CaMgIn (space group P-62m) by r2SCAN meta-GGA → theoretical E$_{gap}$ 0.00 eV
LaRu$_{2}$Ge$_{2}$ (space group I4/mmm, #139) by PET-OMat, Reuss's bound at 300 K (on a structure that the potential relaxed and DFT didn't) → MLFF Reuss bound on the bulk modulus at room temperature 112 GPa
La$_{2}$MgTl (space group Fm$\bar{3}$m, #225) by r2SCAN meta-GGA → formation energy from the elements -0.34 eV per atom
BaSrO$_{2}$ (space group Fd$\bar{3}$m, #227) by HSE06 hybrid DFT → average volume per atom 19.1 Å^3/atom
KF$_{3}$ (space group P4/mbm, #127) by r²SCAN+rVV10 → ρ 2.63 g/cm³, energy relative to competing phases 24 meV/atom, cohesive energy 2.49 eV per atom
Cs2KScF6 (space group Fm-3m) by r2SCAN meta-GGA → ρ 3.99 g/cm³, energy relative to competing phases -42 meV/atom, cohesive energy 4.75 eV per atom
Li$_{2}$CuBN$_{2}$ (space group P4$_{2}$/mnm, #136) by HSE06 hybrid DFT → ε$_{inf}$ 4.84, min. optical phonon freq. (Γ point) 120 cm⁻¹, ω$_{max}$(Γ) with LO–TO splitting 1830 cm⁻¹
Na$_{2}$SrSbH (space group I4/mcm, #140) by r²SCAN+rVV10 → average effective mass of the heavier carrier 0.43 m_0, contrast between electron and hole directions 10.3
CsNbMoO$_{6}$ (space group Ima2, #46) by HSE06 hybrid DFT → theoretical E$_{gap}$ 4.17 eV
Rh$_{4}$H$_{3}$ (space group Fd$\bar{3}$m, #227) by time-dependent r²SCAN → energy of the dominant peak in the electron energy-loss spectrum from time-dependent DFT 31.5 eV
Pt3Ga2Al3Si (space group I-4m2) by r2SCAN meta-GGA → average volume per atom 16.9 Å^3/atom
AgScS$_{2}$ (space group R3m, #160) by r²SCAN+rVV10 → average volume per atom 20.6 Å^3/atom